Simulation summary

rVV10 gives triclinic C$_4$H$_6$N$_4$O$_3$Se$_2$ in P$\bar{1}$, No. 2 a calculated minimum direct energy gap of 2.978 eV.
SevenNet-l3i5 (machine-learned potential) predicts that tetragonal Ga$_4$InIrY in P4/mmm, No. 123 has a heat of formation of -0.55 eV per atom.
HISS+SOC predicts that trigonal PdRbCsC$_2$ in P3m1, No. 156 has a cell volume per atom of 28.0 Å³/atom.
HSE12s gives rhombohedral Ta$_5$C$_3$P$_2$ in R$\bar{3}$m, No. 166 a cell volume per atom of 12.7 Å³/atom.
DFT-r2SCAN predicts that monoclinic NbGaO$_4$ in C2/m, No. 12 ([100] axis strained uniaxially by +1.5%) has a strain energy E$_s$ of 1.601 meV atom⁻¹ and a σ$_{uniaxial}$ (tensile > 0) of 2.657 GPa.
DFT-PBEsol gives rhombohedral Ga$_3$Co$_4$Ge in R$\bar{3}$m, No. 166 a heat of formation of -0.29 eV per atom.
DFT-PBEsol gives orthorhombic CrTi$_2$CN$_2$ in Fmm2, No. 42 a magnetic moment per atom of 0.00 μB/atom.
SevenNet-l3i5+D3(BJ) (machine-learned potential) gives rhombohedral ordered In$_{0.4}$Al$_{0.6}$P in R3m, No. 160 a heat of formation of -0.40 eV per atom.
DFT-HSE06 predicts that monoclinic Pd$_7$Pt$_3$Fe$_2$ in C2/m, No. 12 has a DOS within ~0.4 eV of E$_F$ of 0.502 states/eV per atom, a degree of spin polarisation around E$_F$ of -48.68 % and a largest on-site spin moment of 3.813 μ_B.
DFT-HSE06 gives triclinic ordered FeSi$_4$As$_{1.5}$P$_{2.5}$ in P1, No. 1 (P1 configuration, 58% heteroatomic pairs) a cell volume per atom of 16.5 Å³/atom.
DFT-PBEsol gives tetragonal ZrTaHf in P4/nmm, No. 129 a calculated band gap of 0.00 eV.
LAK predicts that orthorhombic Ni$_3$Ti in Pmmn, No. 59 (remark: doubtful: the average over energy may be far from the value at the Fermi level itself, and can even change the other way) has a DOS within ~0.2 eV of E$_F$ of 0.457 states/eV per atom.